We ran mBEEF on the Rh-In compound RhIn2 (Fm-3m) (remark: doubtful: it includes the strain energy of another functional's geometry) and found that its ΔHf is -0.4 eV per atom. When MgZnSi2O6 (C2/c) is calculated with r²SCAN, the ΔHf is -2.8 eV per atom. When a 2D slab of MoReS3Se (P2/m) (1 layer) is calculated with LDA (remark: doubtful: it includes the strain energy of another functional's geometry), the ΔHf is -0.7 eV per atom. When Y2Sc2Cu4O4TeSe3 (I4mm) is calculated with MS0 (remark: doubtful: it includes the strain energy of another functional's geometry), the ΔHf is -2.0 eV per atom. We ran PET-OMat-S (machine-learned potential) on Sn2SiTeSe2S (Cm) and found that its ΔHf is -0.4 eV per atom. When calcium rhodium silicide (CaRh2Si2) (I4/mmm) is calculated with SevenNet-0 (machine-learned potential), the ΔHf is -1.0 eV per atom. When the Zr-Rh-Co-Ga compound Zr3RhCo2Ga3 (P-62m) is calculated with GGA-PBEsol, the ΔHf is -0.7 eV per atom. When strontium scandium antimonide (SrScSb) (P4/nmm) is calculated with r²SCAN, the ΔHf is -0.9 eV per atom. We ran LDA on zirconium iridium phosphide (Zr2IrP) (P21/m) (remark: doubtful: it includes the strain energy of another functional's geometry) and found that its ΔHf is -1.1 eV per atom. When TiRu2Si (Fm-3m) is calculated with optB88-vdW (remark: doubtful: it includes the strain energy of another functional's geometry), the ΔHf is -0.8 eV per atom. When tantalum gold carbide (Ta4AuC3) (P63/mmc) is calculated with vdW-DF2 (remark: doubtful: it includes the strain energy of another functional's geometry), the ΔHf is -0.4 eV per atom. When Rh2Co3 (I4/mmm) is calculated with GGA-PBEsol, the ΔHf is 0.1 eV per atom.